Computed values

We ran r²SCAN+rVV10 on a freestanding ZrO2 membrane with (001) faces and 6 cation layers, derived from the monoclinic P21/c polymorph (p(2×1), clean surfaces, 1 Ge on Zr sites per 54 Å², dopants in the top cation layer) (remark: not checked against measurements) and found that its mean effective coordination number of Ge is 3.9, its mean bond length of Ge is 1.756 Å, its mean Bader charge of Ge is 2.44 e and its mean change in the bond vectors far from the dopants is 0.02 Å.